Simulation summary

Compound, Case, Theory, Remark, "Ni 2p3/2 BE (vs. EF, one-point calibration to experiment) [eV]"
"bare NiSi(010), in the setting Pnma, whose b is the shortest axis", "surface Ni atom (bonded to 4 Si, and to C and Co of the adsorbate; 0.1 Å above the adsorbate-free surface's top heavy atom) beside intact adsorbed CoCp(CO)2, coverage 0.89 per nm²", PBEsol ΔSCF on r2SCAN+rVV10 geometries, "its lab check passed, but had no case like this; the thin slab distorts; the surface is metastable, as it has a lower form; partly dissociated, with a bond stretched by over 18%; its calibration, in a metal, may not carry over", 853.02